Calculated properties

Formula & System & Method & Remark & Result \\
\hline
free-standing (001) slab of polar orthorhombic (Pca21) ZrO$_2$ with 12 cation layers & P ∥ c, F⁻(ads) on the P+ face and substitutional F_O on the P− face, 1 of each per 27 Å² cell & one-shot HSE06 on r2SCAN+rVV10 orbitals and geometries & not checked against measurements; the k-mesh can miss a band edge & ionisation energy of the positively polarised face 7.43 eV; IP (P⁻ surface) 8.07 eV; electron affinity (positive polarization face) 2.23 eV; P− surface electron affinity 2.87 eV; calculated VBM–CBM gap (counting any surface states) 5.20 eV \\
(0001) slab in vacuum with 2 cation layers cleaved from bulk wurtzite ZnO (space group P6_3mc) & 2×2 cell, adsorbates: OH⁻ (positive face) and H⁺ (negative face), coverage 2 per 36 Å² on each face & HSE06 on r2SCAN+rVV10 geometries & not checked against measurements; sensitive to the arrangement of H; the k-mesh can miss a band edge & ionisation energy of the positively polarised face 4.87 eV; IP (P⁻ surface) 5.96 eV; electron affinity (positive polarization face) 1.85 eV; P− surface electron affinity 2.93 eV; calculated VBM–CBM gap (counting any surface states) 3.02 eV \\
freestanding (010)-oriented nonpolar Pbcn HfO$_2$ thin film with a thickness of 2 cation layers & indices based on a 4.9 × 5.7 × 5.2 Å unit cell, bare surfaces & r2SCAN+rVV10 & the same calculation in HSE06 missed its lab check; the k-mesh can miss a band edge & ionisation potential from the bulk valence band maximum averaged over the two faces 7.87 eV \\
a free-standing (-111) film of 8 cation layers cut from monoclinic (P21/c) Hf0.5Zr0.5O2 & Hf and Zr in alternate planes, in-plane lattice relaxed, with areas as cut, bare & r2SCAN+rVV10 & the same calculation in HSE06 missed its lab check; the k-mesh can miss a band edge & depth of the bulk valence band maximum below the higher of the two surface vacuum levels 7.24 eV; ionization energy (IE) from the bulk VBM to the lower of the two faces' vacuum levels 7.19 eV \\
(11$\bar{2}$0) slab in vacuum with 10 cation layers cleaved from bulk wurtzite AlN (space group P6_3mc) & H$_2$O uptake: 3 per 27 Å² per face & r2SCAN+rVV10 & the same calculation in HSE06 missed its lab check; sensitive to the arrangement of H; the k-mesh can miss a band edge & ionisation potential from the bulk valence band maximum averaged over the two faces 6.20 eV \\
free-standing (01-11) film of 8 cation layers cut from hexagonal (P-3m1) La2O3 & indices based on a 3.9 × 3.9 × 6.1 Å unit cell, bare surfaces & r2SCAN+rVV10 & not checked against measurements; the k-mesh can miss a band edge & ionization energy averaged over both surfaces 5.06 eV; electron affinity χ (two-surface average) 1.18 eV; calculated VBM–CBM gap (counting any surface states) 3.88 eV \\
free-standing (100) slab of polar orthorhombic (Pca21) ZrO$_2$ with 6 cation layers & polar axis: c, supercell: 1×2 (51 Å²), surfaces: bare, defects per supercell: 2 Al_Zr + 1 V_O, dopant position: second cation layer & r2SCAN+rVV10 & not checked against measurements; the doped film is only metastable; the k-mesh can miss a band edge & vacuum level on the side nearer the dopants minus the valence band edge energy 7.42 eV; ionisation potential of the surface furthest from the dopants 7.53 eV; electron affinity χ on the dopant side 3.47 eV; far-side electron affinity 3.58 eV; calculated VBM–CBM gap (counting any surface states) 3.95 eV \\
a free-standing (101) film of 6 cation layers cut from rutile (P42/mnm) GeO2 & bare & r2SCAN+rVV10 & the same calculation in HSE06 missed its lab check; the k-mesh can miss a band edge & ionisation potential from the bulk valence band maximum averaged over the two faces 7.75 eV \\
unsupported slab model of β-Ga$_2$O$_3$(001) built from 6 cation layers of the C2/m crystal & indexed on a 12.2 × 3.0 × 5.8 Å cell, 2×1 cell, with 1 × (O added as a peroxide) on each face per 37 Å² cell & one-shot HSE06 on r2SCAN+rVV10 orbitals and geometries & this method missed its lab check; the k-mesh can miss a band edge & ionisation potential from the bulk valence band maximum averaged over the two faces 8.75 eV \\